Calculations on hexagonal HoRhIn in P-62m with r²SCAN yield a hyperbolic bandwidth of 0.00 eV and a mean imaginary dielectric constant ε₂ due to interband transitions at wavelengths of 800 to 2500 nm of 47.